* perovskite CaTiO3 with 1 Ga for Ti and 1 interstitial H in 8 formula units, lowest arrangement found, stress-free, space group P1, pseudocubic axes a ≤ b ≤ c: r2SCAN+rVV10 (remark: not checked against measurements; includes local shifts around the defects) mean polar displacement of Ti along a 0.013 Å, mean polar displacement of Ti along b 0.023 Å, mean polar displacement of Ti along c 0.044 Å
* a 3-layer stack of WSe2 in AbA BcB AbA stacking, sites lettered from the bottom, anions in capitals, doped by two symmetric gates, carriers at 300 K, atoms held fixed, steps are vacuum above minus below, each extrapolated to the plane midway between the outermost atoms: rev-vdW-DF2 with spin-orbit coupling (remark: the same calculation in r2SCAN+rVV10 missed its lab check) electrostatic potential step with 3×10¹³ holes per cm² 0.0 mV, electrostatic potential step with 1×10¹³ holes per cm² 0.0 mV, electrostatic potential step with 0.3×10¹³ holes per cm² 0.0 mV, electrostatic potential step with no carriers 0.0 mV, electrostatic potential step with 0.3×10¹³ electrons per cm² 0.0 mV, electrostatic potential step with 1×10¹³ electrons per cm² 0.0 mV
* amorphous InGaZnO$_4$, Ga atom (bonded to 4 O; 2.38 Å from the defect) at interstitial H (charge +1; as a hydroxyl; nearest metals Ga at 2.4 Å, Ga at 2.5 Å, Zn at 2.7 Å, Ga at 3.0 Å and Ga at 3.1 Å): LAK on r2SCAN geometries (remark: such values missed their lab check; a learned potential made the glass; the sign means little, as η is near 1) quadrupole coupling C_Q of ⁷¹Ga 16.7 MHz
* gaseous Ta(tBu)Cl3, name: (tert-butyl)trichlorotantalum: ωB97M-V//ωB97X-D3(BJ) (remark: not checked against measurements) adiabatic ionization energy (the cation is rearranged) 6.57 eV
* metallic rhodium, averaged over orientations, single crystal with fully diffuse surfaces: r2SCAN + a Boltzmann size-effect model (remark: not checked against measurements) square-wire resistivity at 295 K (5 nm wide) 10.8 μΩ cm, square-wire resistivity at 295 K (10 nm wide) 7.57 μΩ cm, square-wire resistivity at 295 K (20 nm wide) 5.96 μΩ cm, square-wire resistivity at 295 K (50 nm wide) 5.05 μΩ cm
* bixbyite indium sesquioxide (Ia-3), $\mathrm{Sn_{In}}$–$\mathrm{O_{i}}$ complex, charge -1, on the In site with 6 O at 2.13 to 2.23 Å: r²SCAN (remark: such values missed their lab check) initial-state O 1s binding-energy shift from the perfect crystal (one atom 3.2 Å from the defect's centre) -0.61 eV, initial-state O 1s binding-energy shift from the perfect crystal (one atom 3.3 Å from the defect's centre) -0.23 eV, initial-state O 1s binding-energy shift from the perfect crystal (one atom 3.4 Å from the defect's centre, the lower in value of 2 sorts there) -0.90 eV, initial-state O 1s binding-energy shift from the perfect crystal (one atom 3.4 Å from the defect's centre, the higher in value of 2 sorts there) -0.62 eV
* bare W(110), reaction SiH(NMe2)3 → Si(NMe2)3* + H* (SiH(NMe2)3 = tris(dimethylamino)silane) at a full inhibitor layer of (dimethylamino)trimethylsilane (bound by SiMe3(NMe2) → SiC5H14N* + ½ H2; 2.0 per nm²), less one molecule per cell,, 1.48 nm² cell, gas at 10 Pa: transition-state theory on rev-vdW-DF2//r2SCAN+rVV10 (remark: not checked against measurements; from a constrained structure, not a true saddle; with estimated vibrations) log10 of the reverse rate constant in s⁻¹ (250 °C) 8.5, log10 of the reaction probability per collision (250 °C) 0.0
* H-terminated Si(100)-(2×1) (one H per dimer atom), band of the antisymmetric deformation of CH3 bonded to C (2 modes per cell) at the reacting site after the step Si-H* + Si(nPr)(OMe)3 → Si-Si(nPr)(OMe)2* + MeOH, 1.2 nm² cell: r2SCAN+rVV10 (remark: not checked against measurements; this method's intensities are noisy on Si and Ge, and weak ones by twofold or more; the product may have lower forms) infrared intensity (per cell, field normal to the surface) 4.4 km/mol
* gas-phase reaction TiCp(NMe2)3 + HF → TiCpF(NMe2)2 + HNMe2: CCSD(T)//PBE0-D3(BJ) (remark: not checked against measurements; the reactants first form a complex; the barrier from the reactants' complex may be much higher) activation enthalpy at 298 K (one step, from separated reactants) -29.3 kJ/mol
* Hf(MeCp)2Me(OMe) adsorbed on hydroxylated monoclinic HfO2(-111), with 2.3 terminal OH and 2.3 bridging OH per nm², coverage 0.76 per nm², intact: r2SCAN+rVV10 deformation energy of the surface 0.52 eV, deformation energy of the adsorbate 1.35 eV, interaction energy of the deformed adsorbate and surface -3.38 eV, nonlocal dispersion term of the adsorption energy -0.99 eV
* gas-phase ZrOBr fragmenting into ZrO and atomic bromine: PBE0-D3(BJ)//ωB97X-D3(BJ) (remark: not checked against measurements; a ground state's spin is unsure) bond dissociation energy at 0 K 4.26 eV
* InCl$_2$(H$_2$O)–NH$_2$ + H2O (aqueous In–N cleavage, InN cluster model), 3 further explicit waters, in pure water, hydrolysis: ωB97M-V/C-PCM//B3LYP-D4 (remark: this method missed its lab check; the metal has fewer neighbors than in many solids, so may react far more easily than its film; the metal may hold too few waters; ωB97M-V's barriers on metals are below measured ones) Gibbs energy barrier at 25 °C (largest rise from the reactants or any minimum reached first) 56.5 kJ/mol, log10 of the Eyring rate per bond in s⁻¹ (25 °C, in pure water) 2.9
* reaction Ir(EtCp)* + O* → Ir(cyclo[C(CHCH3)CHCHCHCH])* + OH* on Ir(111): r2SCAN+rVV10//rev-vdW-DF2 (remark: the same calculation in rev-vdW-DF2 missed its lab check) activation barrier from the separately adsorbed reactants 1.27 eV
* A15 SnTa$_3$, r2SCAN structure: LAK + Boltzmann transport with a constant mean free path (remark: not checked against measurements) transverse orbital magnetoresistance Δρ/ρ (averaged over three axes, with field times mean free path at 100 T nm) 1.5 %, transverse orbital magnetoresistance Δρ/ρ (averaged over three axes, with field times mean free path at 1000 T nm) 43 %, longitudinal orbital magnetoresistance Δρ/ρ (averaged over three axes, with field times mean free path at 100 T nm) 0.53 %, longitudinal orbital magnetoresistance Δρ/ρ (averaged over three axes, with field times mean free path at 1000 T nm) 9.4 %
* V_N near the interfaces of Si$_3$N$_4$ on polar-terminated GaN, 1.4 Å into the GaN from interface 1, the Ga face, (0001), of GaN against Si3N4, at a site bonded to 4 Ga: HSE (remark: one site in one model; this method missed its lab check) transition level above valence band of amorphous Si3N4 (+1/0) 2.48 eV, transition level below conduction band of amorphous Si3N4 (+1/0) 1.96 eV, transition level above valence band of GaN (0/-1) 3.20 eV, transition level below conduction band of GaN (0/-1) 0.01 eV, transition level above valence band of amorphous Si3N4 (0/-1) 2.66 eV, transition level below conduction band of amorphous Si3N4 (0/-1) 1.78 eV
* amorphous Si$_{28}$B$_6$P$_4$O$_{75}$ (BPSG, 3 B : 2 P : 14 Si), reaction Si-O + H2 → Si-H + H-O of one molecule with one Si-O bond, at one 1.62 Å bond picked as typical, with the attacked Si bonded to 4 O, and the leaving O to 2 Si at an angle of 143° to the bond, at the transition state: r2SCAN+rVV10 (remark: the glass is a bond-switching model; a higher saddle may lie on the way) Bader charge of the attacked Si 3.21 e, Bader charge of the leaving O -1.54 e, Bader charge of the molecule's attacking H -0.62 e, Bader charge of the transferred H 0.60 e